Relaxed structures from a DFT study of the reaction CH3CH2OH* → CH3CH2O* + H* on Mo(110) precovered with 5.3 I per nm²

They can include metastable forms and reference structures, such as a clean host or a free molecule. Learned potentials proposed many of the starting structures, and made any amorphous part.

A slab (I6Mo64), relaxed in rev-vdW-DF2 with the first 32 atoms held:
70
Lattice="10.9074 0 0 -3.6358 10.2836 0 0 0 25" pbc="T T F"
Mo 0 0 6
Mo 2.727 0 6
Mo 5.454 0 6
Mo 8.181 0 6
Mo -0.909 2.571 6
Mo 1.818 2.571 6
Mo 4.545 2.571 6
Mo 7.272 2.571 6
Mo -1.818 5.142 6
Mo 0.909 5.142 6
Mo 3.636 5.142 6
Mo 6.363 5.142 6
Mo -2.727 7.713 6
Mo 0 7.713 6
Mo 2.727 7.713 6
Mo 5.454 7.713 6
Mo 0.909 1.285 8.226
Mo 3.636 1.285 8.226
Mo 6.363 1.285 8.226
Mo 9.089 1.285 8.226
Mo 0 3.856 8.226
Mo 2.727 3.856 8.226
Mo 5.454 3.856 8.226
Mo 8.181 3.856 8.226
Mo -0.909 6.427 8.226
Mo 1.818 6.427 8.226
Mo 4.545 6.427 8.226
Mo 7.272 6.427 8.226
Mo -1.818 8.998 8.226
Mo 0.909 8.998 8.226
Mo 3.636 8.998 8.226
Mo 6.363 8.998 8.226
Mo 8.178 0.015 10.437
Mo 4.547 2.557 10.438
Mo 0.902 5.128 10.442
Mo -1.817 5.155 10.439
Mo -2.721 7.728 10.442
Mo -0.002 7.699 10.439
Mo -0.906 2.576 10.479
Mo 1.818 2.574 10.458
Mo 7.276 2.576 10.486
Mo 6.362 5.145 10.469
Mo 3.648 5.153 10.461
Mo 2.728 7.709 10.469
Mo 5.441 7.702 10.461
Mo -3.635 10.282 10.458
Mo -0.912 10.279 10.479
Mo 1.814 10.279 10.484
Mo 9.108 1.244 12.595
Mo 3.617 1.327 12.597
Mo 2.753 3.816 12.613
Mo -0.083 3.925 12.604
Mo 5.402 3.876 12.587
Mo -0.909 6.428 12.611
Mo 7.306 6.401 12.557
Mo 1.785 6.455 12.559
Mo -1.737 8.931 12.603
Mo 3.687 8.977 12.588
Mo 6.336 9.04 12.614
Mo 0.91 1.285 12.717
Mo 6.363 1.284 12.71
Mo 8.196 3.829 12.708
Mo 4.546 6.426 12.738
Mo 0.89 9.028 12.702
I 1.265 3.233 14.947
I 6.135 5.348 14.918
I 2.964 7.5 14.92
I -3.083 9.626 14.947
I 4.576 0.48 15.032
I 8.149 2.084 15.032
